{"compound": "MgAlVS4", "space_group": "Imma", "method": "r²SCAN", "largest sphere-integrated spin magnetic moment [μ_B]": 1.74, "energy by which the best altermagnetic configuration is favored over the best non-altermagnetic one [meV per magnetic atom]": -3.7}